crystal	case	functional	remark	O 1s core-level binding energy (CLBE, from the surface's pre-adsorption vacuum level, aligned to one measured peak) [eV]	EB(O 1s) − EB(substrate O 1s) [eV]	ΔBE_initial(O 1s) vs. substrate peak [eV]	core-hole screening contribution to the O 1s BE shift relative to the substrate signal [eV]
amorphous InGaZnO4 with 6.9 OH groups/nm²	O atom (in HMoO3; bonded to H and Mo; accepting an H bond from O, donating an H bond to O) of the adsorbed product of the step O-MoO2Cl* + H2O → O-MoO2(OH)* + HCl (earlier: MoO2Cl2 binds at O-H and loses Cl as HCl), adsorbed at an areal density of 0.86/nm²	r²SCAN ΔSCF on r²SCAN+rVV10 geometries	its lab check passed, but had no case like this; one small patch, and a learned potential made the glass; the surface is metastable, as it has a lower form; the product may have lower forms	536.47	1.92	1.20	0.72